When an O atom (bonded to 3 In; 3.07 Å from the defect) at interstitial H (charge -1; as a hydroxyl; nearest metals Ga at 2.7 Å, Zn at 2.7 Å, In at 2.9 Å, In at 2.9 Å and In at 3.1 Å) in amorphous In-Ga-Zn oxide (In:Ga:Zn = 2:2:1) is calculated with LAK on r2SCAN geometries (remark: such values missed their lab check; a learned potential made the glass; metals trap two of the electrons, and in HSE06 such forms are almost never as stable as charge +1), the ¹⁷O quadrupole coupling C_Q (eQV_zz/h) is 3.55 MHz.